Cs4HgP2 (No. 166), neutral P antisite on the Hg site, supercell of 28 atoms by DFT-PBEsol -> computed energy gap between occupied and unoccupied states 0.300 eV